First-principles data

| Crystal | Space group | System | Functional | G₀W₀(HSE06) fundamental gap [eV] | Spin-conserving E$_g$^dir (G0W0/HSE06) [eV] | Splitting between majority- and minority-spin conduction band edges in HSE06-based G0W0 [eV] | VBM spin splitting (G0W0, HSE06 starting point) [eV] |
|---|---|---|---|---|---|---|---|
| Mn2FeO3 | C2/c | start: HSE06 | G0W0 from HSE06 | 2.56 | 2.58 | 0.00 | 0.00 |